Simulation summary

- uncovered amorphous HfO₂ surface, recoil ejection of Hf from the surface, Hf sitting 1.85 Å below the top atom, 5-fold coordinated to substrate O, kicked straight out along the normal, lateral cell area 1.19 nm², 0 K: r²SCAN (remark: a learned potential made the glass) mean length of its Hf-O bonds to the surface before the kick 2.06 Å, net atomic charge from Bader analysis of the Hf atom about to be kicked 2.57 e, mean Bader charge on the bonded O neighbors before the kick -1.31 e